{"compound": "Ba4GeSb4", "space_group": "#137", "method": "r²SCAN+rVV10", "mean Bader charge (Ba) [e]": 1.31, "mean Bader charge (Ge) [e]": -0.19, "mean Bader charge (Sb) [e]": -1.27}
{"compound": "Ba2Mg3Ag", "space_group": "#166", "method": "r²SCAN", "states at the Fermi level [per eV per atom]": 0.93}
{"compound": "BrF", "space_group": "P212121", "method": "r²SCAN + SOC", "valence spin splitting [meV]": 29, "valence spin splitting coefficient α [eV Å]": 0.24, "conduction spin splitting [meV]": 30}
{"compound": "KTlBa2F8", "space_group": "#10", "method": "r²SCAN shifted to the HSE06 gap", "onset of direct absorption at 1 per μm [eV]": 5.23, "calculated onset above band gap [eV]": 0.49, "onset of direct absorption at 10 per μm [eV]": 6.18, "direct absorption at 589 nm [per μm]": 0.00, "efficiency of an ideal solar cell 0.5 μm thick by direct absorption [%]": 0.0}
{"compound": "Tl2CdBr8", "space_group": "#12", "method": "r²SCAN+rVV10 shifted to the HSE06 gap", "refractive index at long wavelengths": 2.08, "electronic permittivity": 4.34, "refractive index at 589 nm": 2.25, "birefringence at long wavelengths": 0.151, "birefringence at 589 nm": 0.157, "onset of direct absorption at 1 per μm [eV]": 2.36}
{"compound": "C6H6O6U", "space_group": "#58", "method": "r²SCAN+rVV10", "mean Bader charge (U) [e]": 3.11, "mean Bader charge (H) [e]": 0.10, "mean Bader charge (C) [e]": 0.52, "mean Bader charge (O) [e]": -1.14}
{"compound": "Ca2Zn3Al5", "space_group": "#115", "method": "r²SCAN", "colour CIELAB (L*)": 82, "colour CIELAB (a*)": 3, "colour CIELAB (b*)": -2, "colour CIELAB (C*)": 4}
{"compound": "Ni2GaSi", "space_group": "#123", "method": "r²SCAN", "plasma frequency [eV]": 6.24, "rms Fermi velocity [×10⁵ m/s]": 8.42, "resistivity times mean free path [×10⁻¹⁶ Ω m²]": 11.1, "lowest plasma frequency [eV]": 5.21, "highest plasma frequency [eV]": 6.69, "resistivity times mean free path along best axis [×10⁻¹⁶ Ω m²]": 9.57}
{"compound": "PmTeCl", "space_group": "#129", "method": "r²SCAN+rVV10", "nearest neighbours (Pm–Cl) [Å]": 2.95, "nearest neighbours (Pm–Te) [Å]": 3.23}
{"compound": "Zr3InB", "space_group": "#221", "method": "r²SCAN", "nearest neighbours (Zr–B) [Å]": 2.33, "nearest neighbours (Zr–In) [Å]": 3.29}
{"compound": "TaV4Ru5", "space_group": "#123", "method": "r²SCAN", "permittivity at 633 nm (ε1)": 9.8, "permittivity at 633 nm (ε2)": 37}
{"compound": "MgZnBi", "space_group": "#12", "method": "r²SCAN+rVV10", "quadrupole coupling size (Zn) [MHz]": 26.0, "highest NQR line (Zn) [MHz]": 7.67, "field gradient Vzz (Bi) [×10²¹ V/m²]": 20.4, "field gradient's asymmetry (Bi)": 0.33, "quadrupole coupling size (Bi) [MHz]": 208, "highest NQR line (Bi) [MHz]": 34.4}
{"compound": "LiTlPb2Br6", "space_group": "#146", "method": "r²SCAN+rVV10", "volume [Å³ per atom]": 34}
{"compound": "Ba4Zn2Al3", "space_group": "#12", "method": "r²SCAN", "elastic constant (C44) [GPa]": 13.7, "elastic constant (C55) [GPa]": 17.5, "elastic constant (C66) [GPa]": 19.4, "elastic constant (C15) [GPa]": -2.6, "elastic constant (C25) [GPa]": -3.4, "elastic constant (C35) [GPa]": 5.1}
{"compound": "Sc2GeSi", "space_group": "P21/m", "method": "r²SCAN", "mean Bader charge (Sc) [e]": 1.47, "mean Bader charge (Ge) [e]": -1.51, "mean Bader charge (Si) [e]": -1.43}
{"compound": "Rb3ZrF7", "space_group": "#8", "method": "r²SCAN", "mean electron mass [electron masses]": 0.65}